First-principles data

[r2SCAN] an O vacancy holding one H in amorphous InGaZnO4 of low density (5.24 g/cm³), charge 0, with H bonded to In at 1.78 Å, Zn at 1.88 Å, and 2.44 Å from the nearest O (remark: a learned potential made the glass): q_Bader(H) = -0.45 e